Calculated properties

Within DFT-r2SCAN, CsLuTe2 in R-3m is found to have a hole mass (harmonic mean over directions) of 0.344 m_e. A 2D sheet of MnPdO4 in C2/m (N = 2 layers) was studied in r2SCAN+rVV10 (remark: not the ground state; doubtful), where its hole mass (harmonic mean over directions) equals 2.708 m_e. Within rev-vdW-DF2, Mg4TeSeCl4 in C2/m (remark: doubtful) is found to have a hole mass (harmonic mean over directions) of 0.393 m_e. Within DFT (LDA), ordered Cs0.5K0.25Rb0.25InO in P1 is found to have a hole mass (harmonic mean over directions) of 0.997 m_e and an energy of mixing from CsRbIn2O2 and CsKIn2O2 in the Cm structure of 0.561 meV/atom. AlSiS3 in P-31m was studied in DFT (LDA), where its hole mass (harmonic mean over directions) equals 0.493 m_e. A 2D sheet of InTaOBr4 in C2 (N = 4 layers) was studied in DFT-PBEsol, where its hole mass (harmonic mean over directions) equals 0.384 m_e. CdMgZn3O5 in P1 was studied in DFT-r2SCAN, where its hole mass (harmonic mean over directions) equals 0.734 m_e, its median energy of the optical transitions equals 7.758 eV and its energy of mixing from CdZn4O5 and CdMg4O5 in the I-4 structure equals -3.288 meV/atom. Within r2SCAN+D3(BJ), a 2D sheet of CdCl2 in R-3m (thickness 1 layer) (remark: doubtful) is found to have a hole mass (harmonic mean over directions) of 1.109 m_e. A 2D sheet of InGa5Se5S in Cm (N = 2 layers) was studied in rVV10, where its hole mass (harmonic mean over directions) equals 2.384 m_e. CaLaAgSe3 in P21/m was studied in DFT-r2SCAN (remark: doubtful), where its hole mass (harmonic mean over directions) equals 0.907 m_e. orthorhombic AgCNS in Pnnm was studied in DFT-r2SCAN, where its hole mass (harmonic mean over directions) equals 0.976 m_e. Within rVV10, a 2D sheet of Bi2STeI2 in Pm (N = 3 layers) is found to have a hole mass (harmonic mean over directions) of 1.051 m_e.